DFT (PBEsol) predicts that ReW3 in Immm has a lowest q = 0 optical phonon frequency ν_opt (minus sign if imaginary) of 104.8 1/cm.
DFT (PBE) predicts that cuprite (dicopper oxide) (+6.75% [001]/[110] shear strain) has a lowest q = 0 optical phonon frequency ν_opt (minus sign if imaginary) of 68.77 1/cm.
DFT (PBE) gives fluorite-type strontium dichloride ((001) in-plane biaxial strain of -1%) a lowest q = 0 optical phonon frequency ν_opt (minus sign if imaginary) of 131.0 1/cm, an orientationally averaged electronic relative permittivity ε_r,∞ of 2.899, a directionally averaged long-wavelength refractive index of 1.703 and a n_e − n_o of 0.003. Experiment gives unstrained SrCl2 (Fm-3m) a refractive index of 1.65 (at 589 nm). Experiment gives unstrained SrCl2 (fluorite, Fm-3m) an electronic permittivity of 2.72 (low temperature).
DFT (PBE) predicts that GaInS3 in R-3 has a lowest q = 0 optical phonon frequency ν_opt (minus sign if imaginary) of 63.25 1/cm.